orthorhombic magnesium indium bromide (MgInBr₃) in #62 | PBEsol | formation energy from the elements -1.3 eV/atom
trigonal HfPt₄Se₉Te in #156, neutral missing Pt atom (v_{Pt}) (site 4 of 4), 45 atoms per supercell, pure elements as reference | r2SCAN+D3(BJ) | formation energy 3.8 eV
(101)-oriented tetragonal La-Sc-Zn compound LaSc₅Zn₄ surface in #123, 6.5 Å thin film | PET-OMAD-S (machine-learned potential) | surface energy 1.3 J/m^2
monoclinic MgV₂O₂F₆ in #5, neutral native F interstitial (Fᵢ), supercell of 33 atoms | PBE0 | calculated E_LUMO − E_HOMO 1.600 eV | net spin magnetization integrated over the cell 5 μB | maximum atom-resolved spin moment 0.858 μB
(110)-oriented monoclinic Cu₂Ge₃O₈ surface in #12, 9.7 Å thin film | HSE06 (remark: not the ground state; doubtful: two programs disagree under PBEsol) | maximum atom-resolved spin moment 0.783 μB
tetragonal palladium aluminum silicide (PdAl₄Si) in #141, (110)-oriented surface, 8.4 Å thin film | PBEsol | electronic DOS in a window of about ±0.2 eV centered on the Fermi energy 0.366 states/eV per atom
BaScCuTe3 in P21/m, (001) surface, 9.2 Å film | HSE06 | mean NN distance 2.863 Å | slab thickness between the outermost nuclei 6.988 Å | shortest interatomic distance 2.658 Å
La2Se2HF in P-6m2, neutral La vacancy (next to 3 F), 24-atom cell | HSE06 | calculated E_LUMO − E_HOMO 0.067 eV
(010)-oriented orthorhombic Ca-In compound Ca₂In surface in #62, 10.6 Å thin film | PBEsol | WF 3.1 eV
Ti-Ta-Nb compound Ti₂TaNb₈, film with its surfaces parallel to the (001) planes, slab thickness of about 12 Å, surface indexed in the ordered cell | r²SCAN | WF 3.6 eV
trigonal Fe₂Si (diiron silicide) in #164, As-on-Si substitution (As_{Si}), substituted fraction x = 1/12 | PBEsol | electronic DOS in a window of about ±0.4 eV centered on the Fermi energy 0.679 states/eV per atom | spin polarization P close to the Fermi level 20.37 % | net spin magnetization integrated over the cell 24.99 μB | maximum atom-resolved spin moment 2.590 μB
trigonal cesium silver tin chloride (CsAgSnCl₆) in #149, (112̄0)-oriented surface, 6.8 Å thin film | HSEsol (remark: doubtful: it includes the strain energy of another functional's geometry) | surface energy 0.2 J/m^2